Calculated properties

TiMnIrGe (space group F-43m, no. 216) was studied in r²SCAN, where its volume equals 13.3 Å³/atom.
Mg2SnSiN4 (space group I-4, no. 82) was studied in r²SCAN, where its static permittivity equals 8.9.